First-principles data

## URuGa (space group P-62m), ε_[0001] = +2.25%, uniaxial
AM05 results
DOS near EF (about ±0.2 eV): 1.790 states/eV per atom
spin polarisation of the electronic states near the Fermi level: 50.12 %
maximum site-projected spin moment: 1.392 μ_B

## CrN (space group P-6m2)
r2SCAN results
DOS near EF (about ±0.2 eV): 0.693 states/eV per atom
average Fermi velocity: 3.359 10⁵ m/s
E − E(P63/mmc): 23.04 meV atom⁻¹

## Co2Ga3 (space group P-3m1)
MS0 results
DOS near EF (about ±0.2 eV): 0.820 states/eV per atom

## In4Bi3Sb (space group I4mm)
HSE06 results
DOS near EF (about ±0.2 eV): 0.197 states/eV per atom